DD-r²SCAN gives an interstitial Ni atom in 4H-SiC (ground-state configuration in each charge state) (remark: not checked against measurements) a lowest principal elastic dipole moment at charge +1 and E_F = E_v (positive sign: defect expands the lattice) of 10.5 eV, a middle principal elastic dipole moment at charge +1, Fermi level at VBM (sign convention: positive expands the crystal) of 14.4 eV and a highest principal component of the elastic dipole tensor, P_max (charge state +1, Fermi level at the valence band maximum, positive for expansion of the host) of 16.1 eV.
DD-r²SCAN predicts that substitutional F on the O site next to substitutional Sn on the Hf site in monoclinic HfO2 (ground-state configuration in each charge state) (remark: not checked against measurements) has a lowest principal elastic dipole moment at charge +1 and E_F = E_v (positive sign: defect expands the lattice) of -5.7 eV, a middle principal elastic dipole moment at charge +1, Fermi level at VBM (sign convention: positive expands the crystal) of 1.1 eV and a highest principal component of the elastic dipole tensor, P_max (charge state +1, Fermi level at the valence band maximum, positive for expansion of the host) of 2.2 eV.